Computed values

- B3 BeTe, +1% axial strain in the [111] direction: PBE+SOC harmonic mean of the directional hole effective masses 0.260 m0